At the ωB97M-V/SMD//B3LYP-D4 with no outer waters level, Zr(C<sub>5</sub>H<sub>7</sub>O<sub>2</sub>)(OH)(H<sub>2</sub>O)<sub>4</sub>²⁺ (aq) (pentagonal bipyramidal, singlet, ligand bound by 2 carbonyl O; ligand, in any protonation state: acetylacetonate) shows an intrinsic atomic orbital charge on Zr of 1.77 e, an intrinsic atomic orbital charge on the acetylacetonate ligand of -0.27 e, a mean intrinsic atomic orbital charge per water ligand of 0.20 e, an intrinsic atomic orbital charge on the hydroxide ligand of -0.32 e and an intrinsic atomic orbital charge on the most positive H of 0.449 e.

According to ωB97M-V/SMD//B3LYP-D4 with no outer waters, aqueous [Zr(NH3)(OH)4(H2O)] (distorted octahedral, singlet) has an intrinsic atomic orbital charge on Zr of 1.68 e, an intrinsic atomic orbital charge on the ammonia ligand of 0.18 e, an intrinsic atomic orbital charge on the water ligand of 0.15 e, a mean intrinsic atomic orbital charge per hydroxide ligand of -0.50 e and an intrinsic atomic orbital charge on the most positive H of 0.432 e.

According to ωB97M-V/SMD//B3LYP-D4 with no outer waters, Zr(C<sub>2</sub>O<sub>4</sub>)(H<sub>2</sub>O)<sub>6</sub>²⁺ (aq) (dodecahedral, singlet, ligand bound by 2 carboxyl O; ligand, in any protonation state: oxalate) has an intrinsic atomic orbital charge on Zr of 1.85 e, an intrinsic atomic orbital charge on the oxalate ligand of -1.23 e, a mean intrinsic atomic orbital charge per water ligand of 0.23 e and an intrinsic atomic orbital charge on the most positive H of 0.452 e.

According to ωB97M-V/SMD//B3LYP-D4 with no outer waters, [Zr(OH)(H<sub>2</sub>O)<sub>6</sub>]³⁺ dissolved in water (pentagonal bipyramidal, singlet) has an intrinsic atomic orbital charge on Zr of 1.85 e, a mean intrinsic atomic orbital charge per water ligand of 0.23 e, an intrinsic atomic orbital charge on the hydroxide ligand of -0.25 e and an intrinsic atomic orbital charge on the most positive H of 0.454 e.